Calculated properties

an antiparallel bilayer of Bi2Se3 sliding from AbCaB CbAcB to AbCaB AcBaC stacking (stacking notation starts at the bottom, capitals mark anions) was studied in LDA (remark: not checked against measurements), where its shear domain wall energy γDW from the Frenkel-Kontorova model equals 0.982 eV/nm, its line energy of a tensile domain wall in the Frenkel-Kontorova model equals 1.634 eV/nm and its Frenkel–Kontorova width of a tensile-type domain wall equals 5.00 nm.

an O vacancy near the interface of SiO2 on a Si0.5Ge0.5(001) layer strained to the Si lattice (0.9 Å into the Si0.5Ge0.5 from interface 1, total charge 0, reaction: Si-Si + HF → Si-F + H-Si) was studied in r2SCAN (remark: one path at one site in one model; the reactants have a lower arrangement; only H's modes are counted, with one too many at the saddle; not checked against measurements), where its ZPE correction to Ea,fwd with ordinary hydrogen (protium) equals -0.078 eV, its ZPE(TS) − ZPE(initial state), D isotope equals -0.055 eV, its zero-point shift of the backward barrier, protium equals -0.003 eV, its ZPE correction to the reverse activation energy (D) equals -0.002 eV, its zero-point vibrational energy (ZPVE) correction to the energy of reaction, with H equals -0.075 eV and its reaction ZPE change, products minus reactants, with D equals -0.053 eV.

Within r2SCAN+rVV10, the etch step *ZrF4 + *O + HF(g) + HF(g) → *ZrF4-F + *O-H + HF(g) (HF splitting its H-F bond over ZrF4 and O, with a second HF as the proton's relay) on fluorinated monoclinic ZrO2(-111), with 18.0 F per nm² (at a site with one Zr that starts bonded to O at 1.97, O at 1.99, O at 2.24, F at 2.02, F at 2.07, F at 2.16 and F at 2.36 Å, 1.33 nm² cell) (remark: not checked against measurements; a better way to the gas may need less; the surface is metastable, as it has a lower form) is found to have an overall energy barrier (largest increase from any state to a subsequent one, including desorption) of 1.69 eV.

adsorbed CH3 on the Al/Ni-terminated (110) surface of NiAl at a cyclopentadienyl precoverage of 3.7 nm⁻² (periodic surface cell of 1.64 square nanometres) was studied in rev-vdW-DF2 (remark: this method missed its lab check on clean surfaces; the clean surface's cell may differ in width), where its ΔΔE_ads vs. clean surface (positive = weaker binding) equals -0.04 eV.

Within DD-PBE0 on HSE06 geometries, La on Zr's site next to Ti on Hf's site in HfZrO4 (Pc) (polar orthorhombic phase, Hf and Zr in alternate (001) planes, charge -2, spin 1/2, about C1 symmetry, nucleus: O with 1 Ti at 2.10 Å, 2 Zr at 2.13 to 2.26 Å and 1 Hf at 2.21 Å, 2.1 Å from the atom with the most spin) is found to have a ¹⁷O hyperfine coupling (Axx + Ayy + Azz)/3 of 2.63 MHz, an anisotropic part b of the ¹⁷O hyperfine interaction (A∥ = a_iso + 2b) of -1.63 MHz, an e²qQ/h for ¹⁷O of -1.28 MHz and a net unpaired spin inside the atomic Voronoi polyhedron of 0.014 electrons.

Within HSE06 on r2SCAN geometries, an H atom (neighbours In at 1.78 Å (which has 4 O); nearest O at 2.49 and 2.62 Å) at an O vacancy holding one H (charge -1; as H on metal; the missing O was bonded to 2 In and 1 Ga; nearest metals In at 1.6 Å, Ga at 2.4 Å, In at 2.4 Å, Ga at 2.8 Å and Zn at 3.1 Å) in amorphous In-Ga-Zn oxide (In:Ga:Zn = 2:3:1) (remark: such values missed their lab check, which had only other elements; a learned potential made the glass; metals trap two of the electrons, and in HSE06 such forms are almost never as stable as charge +1) is found to have a nuclear quadrupole coupling constant C_Q of ²H of 0.044 MHz and a η (EFG) of 0.29.

The reaction Hf-N + HCl → Hf-Cl + H-N of one molecule with one Hf-N bond in amorphous Hf2Si2O5N2 network (at one 2.55 Å bond picked as typical, with the attacked Hf bonded to 3 N and 3 O, and the leaving N to 2 Si and 2 Hf at angles of 94°, 97° and 132° to the bond) was studied in r2SCAN+rVV10 (remark: this method missed its lab check on reaction energies; a learned potential made the glass; other bonds change too; the search is unsure in glasses with a metal; the molecule falls apart with no barrier; the attacked bond doesn't fully break; includes a lasting rearrangement of the glass), where its ΔrG at 25 °C and gas partial pressures of 1 bar each equals 0.55 eV, its ΔrG at 400 °C and gas partial pressures of 1 bar each equals 1.19 eV and its ΔrG at 900 °C and gas partial pressures of 1 bar each equals 2.01 eV.

Within rev-vdW-DF2 on r2SCAN+rVV10 geometries, single Cd atom on suspended single-layer 1H-MoTe2 with one V_Te in the top face (remark: the same calculation in r2SCAN+rVV10 missed its lab check) is found to have a −ΔE_ads at the most stable site, relative to the free atom of 0.88 eV, an energy at the top of the pass-through barrier, relative to the atom far from the sheet of 2.32 eV, an energy of the most strongly bound site measured from the adatom state on the pristine sheet of -0.71 eV and an energy change from an adatom on the pristine sheet to the transition state for crossing the sheet of 2.49 eV.

InAlP2 (P-4m2) with Se on 6.25% of the P sites (1.4×10²¹ cm⁻³) (ordered alloy, periodic array of neutral dopants, at the undoped r2SCAN lattice, no spin-orbit coupling) was studied in LAK on r2SCAN geometries (remark: not checked against measurements), where its ΔEV on doping (host-core aligned) equals -0.103 eV, its valence-band-edge spectral weight after doping equals 97 %, its atom-projected weight of Se at the valence band edge EV equals 2.7 %, its dopant-induced CB edge shift (host-core reference) equals -0.079 eV, its spectral weight PKm(k) of the conduction band edge state equals 92 % and its selenium character of the conduction band edge equals 3.5 %.

the aqueous oxidation of the Ge-Si bond of GeH2(SiH3)-SiH3 (a cluster model of SiGe) by HO2⁻ (4 further explicit waters, etchant at 1 mol/L, multistep oxidation) was studied in r2SCAN-D4/SMD//B3LYP-D4 (remark: this method missed its lab check; the change with temperature is unreliable; ωB97M-V's barriers for Ge and SiGe are far above those from measured etch rates), where its log10 of the reaction rate per bond in 1/s from the Eyring equation at 80 °C with 1 M etchant equals 4.8.

A free-standing 1.52 nm diameter [111] nanowire of Ir (Fm-3m) (85 atoms per repeat) was studied in PBEsol on rescaled r2SCAN geometries (remark: this method missed its lab check on elements' work functions), where its workfunction ϕ equals 5.00 eV.

One triplet O2 molecule in Si40O70 model of amorphous SiOₓ with x = 1.75 (at the minimum-energy site of one simulation cell, centre 3.26 Å from the closest atom of the guest-free glass, closest contact O···O = 3.21 Å) was studied in rev-vdW-DF2 on r2SCAN+rVV10 geometries (remark: not checked against measurements; the glass is a bond-switching model; the search can miss sites where the gas takes an electron or reacts), where its incorporation energy E_inc (free-gas reference, negative means bound) equals -0.29 eV.

Within HSE06 on r2SCAN geometries, an O atom (bonded to 3 In and 1 Ga; 3.24 Å from the defect) at an O vacancy (charge 0; the missing O was bonded to 2 In and 2 Ga; nearest metals In at 1.7 Å, Ga at 1.7 Å, In at 2.1 Å, Ga at 2.9 Å and Ga at 3.6 Å) in indium gallium oxide (amorphous, 2 In per 1 Ga) (remark: such values missed their lab check; a learned potential made the glass; includes a lasting rearrangement of the glass) is found to have a C_Q(¹⁷O) of -2.69 MHz.

A Ba–Ta defect pair (BaHf–TaHf) in monoclinic hafnium dioxide (#14) (M_tot = 0 μ_B at q = -1, M_tot = 1 μ_B at q = -2) was studied in r2SCAN (remark: this method missed its lab check), where its (2-/1-) level relative to the valence band maximum equals 4.23 eV and its (2-/1-) level's depth below the conduction band minimum equals 0.36 eV.

The reaction F(g) → F(surface) on W(110) with 3.5 × 10¹⁴ F atoms/cm² adsorbed onto its 0.5 ML (2×1) phase of threefold-hollow O (in-plane supercell area: 1.13 nm2) was studied in RPBE//r2SCAN+rVV10 (remark: r2SCAN+rVV10 missed its lab check), where its coverage-averaged reaction energy, 0 → this coverage equals -4.30 eV.

Sr adatom on free-standing 1L 1H-TaS2 with one top-face S atom exchanged for O (binding site reached from above, in-plane periodic sheet, 48 atoms per cell excluding the adatom) was studied in rev-vdW-DF2, where its work function on the side with the atom equals 4.56 eV.

Within LAK on r2SCAN geometries, MgZnO2 (Pmc21) with Ce on 12.5% of the Mg sites (2.6×10²¹ cm⁻³) (ordered alloy, periodic array of neutral dopants, at the undoped r2SCAN lattice, no spin-orbit coupling) (remark: the same calculation in HSE06 missed its lab check) is found to have a computed band gap change of the undoped host at the same electron concentration in a jellium background of -0.029 eV, an optical gap widening in a charged cell of the undoped host with as many extra electrons and a uniform positive background of 1.556 eV, a conductivity effective mass of the undoped host with an equal electron concentration in jellium of 0.595 m_0 and a Drude plasma frequency of the pristine host with the same electron concentration and a uniform compensating background of 2.48 eV.

Within HSE06, V_O with added N near the a-SiO2/a-InGaZnO4 interface (2.2 Å into the a-InGaZnO4 from interface 2) (remark: one site in one model; the passivant doesn't stay bonded at the defect) is found to have a total spin moment in charge state +4 of 1 μB, a shortest bond length of the N atom, to O, charge state +4 of 1.153 Å, an IAO partial charge on N (charge state +4) of 0.15 e and a maximum Hirshfeld spin moment on a single atom (N), charge state +4 of 0.59 μB.

Within r2SCAN, a Zn atom (neighbours O at 1.93, 1.94 and 2.00 Å; H at 1.69 Å; nearest metal Ga at 2.90 Å; 1.69 Å from the defect) at interstitial H (charge -1; as H on metal; nearest metals Zn at 1.7 Å, Ga at 1.8 Å, Ga at 2.7 Å, Zn at 2.8 Å and Zn at 3.0 Å) in gallium zinc oxide (amorphous, 1 Ga per 2 Zn) (remark: not checked against measurements; a learned potential made the glass; usually not the lowest form at this charge; includes a lasting rearrangement of the glass; without the cell's charged background, about 0.2 eV higher per unit of positive charge; with the core hole its sign may differ) is found to have an initial-state Zn 1s binding energy relative to the average for zinc in the defect-free film of 0.27 eV and an initial-state contribution to the Zn 1s binding energy shift, referenced to the same atom with no defect present of -0.47 eV.

An O atom (bonded to 1 Ga and 3 Zn; 3.56 Å from the defect) at interstitial H (charge +1; as a hydroxyl; nearest metals Zn at 2.3 Å, Zn at 2.3 Å, Zn at 2.4 Å, Zn at 2.6 Å and Zn at 2.9 Å) in gallium zinc oxide (amorphous, 1 Ga per 5 Zn) was studied in LAK on r2SCAN geometries (remark: such values missed their lab check; a learned potential made the glass), where its C_Q(¹⁷O) equals -1.54 MHz.

Within r2SCAN, an O atom (bonded to 1 Ga and 2 Zn; 3.18 Å from the defect) at an O vacancy (charge 0; the missing O was bonded to 2 Ga and 1 Zn; nearest metals Zn at 1.5 Å, Ga at 1.8 Å, Ga at 2.1 Å, Zn at 3.1 Å and Zn at 3.3 Å) in amorphous In-Ga-Zn oxide (In:Ga:Zn = 1:1:2) (remark: such values missed their lab check; a learned potential made the glass; includes a lasting rearrangement of the glass) is found to have a C_Q(¹⁷O) of 4.70 MHz and a η (EFG) of 0.38.

An O–H defect pair (O_N–H_i) in β-trisilicon tetranitride (3-coordinate N site, mean N–Si bond length 1.74 Å, spin-only moments 0 μB (charge -2) and 1 μB (charge -3), charge -2 in a higher-lying local minimum) was studied in HSE06 (remark: it has rearranged away from the named sites; one charge is never the lowest (negative U); the pair isn't bound at some charges; from an extrapolated curve; such values missed their lab check), where its energy released on relaxing charge state -3 from the equilibrium geometry of charge state -2 to its own equals 1.29 eV and its SHR in charge state -3, from the geometry of charge state -2 equals 29.

common salt (NaCl) (#225) (under uniaxial tension along [110], all other stress components relaxed) was studied in r2SCAN (remark: not checked against measurements; in r2SCAN an instability sets in before the peak), where its engineering tensile strain at peak stress equals 30 %.

Within ωB97X-D3(BJ), the gas-phase oxidative addition PtCl2(CO)2 + Cl2 → PtCl4(CO)2 (remark: the path may end in a higher isomer of the product) is found to have a reaction entropy change ΔS at 298 K and a pressure of 1 bar of -165.5 J/(mol K) and a ΔZPE_rxn of 4.1 kJ/mol.

The band of the O-H stretch of hydrogen-bonded OH bonded to Si (the higher in wavenumber of 2 such; one mode per cell) at the reacting site before the step In-O-H* + HfCl4 → In-O-HfCl3* + HCl (earlier: InMe3 binds at O-H and loses Me as CH4, then H2O replaces the grafted group's Me with OH, releasing CH4 (twice)) on hydroxylated α-cristobalite SiO2(101) (single silanols, 4.9 OH/nm²) (slab model with a cell area of 1.6 nm²) was studied in PBEsol (remark: such values missed their lab check in r2SCAN+rVV10), where its harmonic vibrational wavenumber ν̃ equals 2979 cm-1.

Reacted NiCp2 (inserted into a surface Si-Si bond) on Si(100)-(2×1), with one OH and one H on each dimer, and every OH on the same side of the row (coverage 0.85 per nm²) was studied in r2SCAN on r2SCAN+rVV10 geometries (remark: the surface is metastable, as it has a lower form; other products may be lower), where its E_vac(with adsorbate) − E_vac(without adsorbate) equals -0.12 eV.

Within r2SCAN, P63mc AlN containing 1.3×10²¹ cm⁻³ of Sn_Al substitutional defects (2.78% of Al sites) (periodically doped with neutral impurities, r2SCAN cell parameters from before doping, excluding SOC) (remark: not checked against measurements) is found to have a mean energy of the majority-spin Sn p level in the conduction band (above the valence band edge) of 5.40 eV, a bottom of the majority-spin Sn p level in the conduction band (above the valence band edge) of 5.18 eV, a top of the majority-spin Sn p level in the conduction band (above the valence band edge) of 5.59 eV, a filling of the majority-spin Sn p level in the conduction band of 0.0 % and a share on Sn of the majority-spin Sn p level in the conduction band of 33 %.

A Sb substitutional on O (SbO) in iridium(IV) oxide (IrO2) (#136) (rich limits from the elemental reference phases or the onset of spontaneous vacancy formation, neglecting secondary compound phases) was studied in r2SCAN (remark: not checked against measurements), where its dissolution energy of Sb from bulk Sb (Ir-rich) equals 6.10 eV and its dissolution energy of Sb from bulk Sb (O-rich) equals 7.53 eV.

the gas-phase proton-transfer reaction InH2Cl + H2 → InH3 + HCl was studied in CCSD(T)//ωB97X-D3(BJ), where its enthalpy of reaction at 298 K equals 114.6 kJ/mol.

Within rev-vdW-DF2, SiH3N(CH3)2* dissociation into SiH2N(CH3)2* and H* on Si-terminated Mo3Si(110) with 17.7 preadsorbed Mo atoms per nm² (periodic surface cell of 1.35 square nanometres) (remark: the saddle is mainly another motion than the bond's breaking) is found to have a dTS(Si-H), breaking bond of 1.57 Å, an absolute value of the transition-state imaginary frequency, frozen slab of 504 cm-1, a transition-state net Bader charge of the adsorbate of -0.83 e and a change in forward activation energy on including zero-point energy of -0.05 eV.

Within B3LYP-D4/C-PCM, the aqueous-phase intermediate of the oxidation of SiH(OH)2-SiH3, a silicon cluster model, at its Si-Si bond by the ClO⁻ anion (3 further explicit waters, etchant at 1 mol/L, multistep oxidation; at this point: adduct) is found to have a r(Si–Si_leaving) of 2.381 Å.

Within r2SCAN, V_As near the interface of coherently strained In0.5Ga0.5P on GaAs(001) (4.9 Å into the GaAs from interface 1, at a site bonded to 4 Ga, Fermi level at the VBM of GaAs, against grey As) (remark: one site in one model; not checked against measurements) is found to have a defect formation energy in charge state +3 of 3.84 eV, a defect formation energy in charge state +2 of 3.67 eV, a defect formation energy in charge state +1 of 3.24 eV, a defect formation energy in charge state 0 of 3.72 eV and a defect formation energy in charge state -1 of 4.17 eV.